Calculated properties

Within DD-r²SCAN, the complex formed by a silicon atom occupying a gallium lattice site and fluorine in an interstitial position in GaN (gallium(III) nitride) (lowest formation energy configuration for each q) (remark: not checked against measurements) is found to have a lowest principal value of the elastic dipole (positive if it expands the crystal) (charge 0) of 1.6 eV, a middle principal value of the elastic dipole (positive if it expands the crystal) (charge 0) of 3.2 eV and a highest principal value of the elastic dipole (positive if it expands the crystal) (charge 0) of 3.6 eV.
Within r²SCAN ΔSCF on r²SCAN+rVV10 geometries, an O atom (in C6H20HfN3O3Zr; bonded to Hf and Zr) of the adsorbed product of the step Hf-O-H* + Zr(NMe2)4 → Hf-O-Zr(NMe2)3* + HNMe2 (earlier: HfCl4 binds at O-H and loses Cl as HCl, then H2O replaces the grafted group's Cl with OH, releasing HCl (three times)) on silanol-terminated SiO2 (α-cristobalite, (101) face) with 4.9 single ≡Si–OH sites per nm² (adsorbate coverage of 0.61 per nm²) (remark: its lab check passed, but had no case like this; the product may have lower forms) is found to have a core-level O 1s binding energy (from the vacuum level of the adsorbate-free surface, calibrated to one measured line) of 535.48 eV, a core-level O 1s binding-energy shift (relative to the substrate's own line) of -2.49 eV, an initial-state part of the O 1s shift (relative to the substrate's own line) of -1.24 eV and a final-state (screening) part of the O 1s shift (relative to the substrate's own line) of -1.25 eV.
gaseous VO2Br (name: bromodioxovanadium) was studied in ωB97X-D3(BJ), where its V-O distance (center to ligand) equals 1.562 Å, its V-Br distance equals 2.325 Å, its Br-V-O angle equals 120 degrees and its O-V-O angle equals 110 degrees.
Within r²SCAN+rVV10 on rescaled rev-vdW-DF2 geometries, N in place of one Si atom 5.0 Å below the Ni/Si-terminated NiSi(010) surface (axes b < a < c) (remark: the same calculation in rev-vdW-DF2 missed its lab check on pure metals) is found to have a substitution energy (N taken from gaseous NH3 minus 3/2 H2, Si returned to solid Si) of 3.92 eV.
Within r2SCAN meta-GGA, centrosymmetric orthorhombic (Pbcn) HfO2 with Fe dopants on 6.25% of the metal sites and dopant-compensating vacancies on 1.56% of the O sites (zero stress, one Hf30Fe2O63 special quasirandom structure (SQS)) (remark: not checked against measurements) is found to have an energy relative to the polar Pca21 phase of 23.8 meV per formula unit.
A Zn atom (with a share of the trapped electrons; neighbours O at 2.08, 2.08, 2.08 and 2.30 Å; nearest metal Zn at 2.53 Å; 1.79 Å from the defect) at an O vacancy holding one H (charge -1; as H on metal; the missing O was bonded to 3 In and 1 Zn; nearest metals Zn at 1.5 Å, Zn at 1.7 Å, Zn at 1.8 Å, Zn at 2.4 Å and Zn at 3.2 Å) in InGaZnO4 in the amorphous state was studied in LAK ΔSCF on r²SCAN geometries (remark: not checked against measurements; a learned potential made the glass; metals trap two of the electrons, and in HSE06 such forms are almost never as stable as charge +1; includes a lasting rearrangement of the glass; without the cell's charged background, about 0.2 eV higher per unit of positive charge), where its core-level Zn 2p binding-energy shift (relative to its element's mean in the defect-free film) equals -0.05 eV.
A rhodium atom occupying a silicon lattice site in β-trisilicon tetranitride was studied in DD-RSH-CAM, where its highest stable charge equals 1 e.
an adlayer of atomic I on Al-terminated Al3Ta(110) (1.4 nm² cell) was studied in rev-vdW-DF2 (remark: not checked against measurements), where its mean formation energy per adsorbate (0.7 per nm², against I2(g)) equals -1.78 eV, its mean formation energy per adsorbate (1.4 per nm², against I2(g)) equals -1.75 eV, its mean formation energy per adsorbate (2.9 per nm², against I2(g)) equals -1.70 eV, its mean formation energy per adsorbate (4.3 per nm², against I2(g)) equals -1.66 eV, its mean formation energy per adsorbate (5.0 per nm², against I2(g)) equals -1.56 eV and its mean formation energy per adsorbate (5.7 per nm², against I2(g)) equals -1.49 eV.